When Hf2ZrScNb4 (Cm) is calculated with DFT-HSE06 (remark: doubtful: it includes the strain energy of another functional's geometry), the energy relative to the Cmm2 order with 0% unlike pairs is 0.045 meV/atom.